Calculations on Ni2BiTe [P-6m2] (rich: Bi) with r2SCAN+rVV10 yield a surface formation energy of the most favourable termination of the easiest face at the Bi-rich extreme of 0.31 J/m^2 and an electron work function for the energetically most favorable surface orientation and termination in the bismuth-rich limit of 4.87 eV.